* RbNbO₃ in R3m: hybrid DFT (HSE06) energy of formation -2.51 eV per atom
* CoPtO₂ in R3̄m: DFT-PBEsol phonon-limited resistivity at 300 K along the best direction 2.70 μΩ cm, ratio of the highest to the lowest resistivity by direction 922.91, phonon-limited resistivity at 77 K by Ziman's formula 0.68 μΩ cm, rise of the phonon-limited resistivity with temperature at 300 K 0.36 % per K, Drude lifetime of the electrons at 300 K 56.7 fs, plasma energy in PBEsol 4.62 eV
* TaTc₆Ga in I4/mmm: DFT (r2SCAN) density 11.87 g/cm³, energy above competing phases 169 meV/atom, cohesive energy 6.11 eV/atom, states at Fermi level 0.85 per eV per atom
* LaSbN₂ in C2/c: r²SCAN+rVV10 density 7.06 g/cm³, energy above competing phases 135 meV/atom, cohesive energy 4.87 eV/atom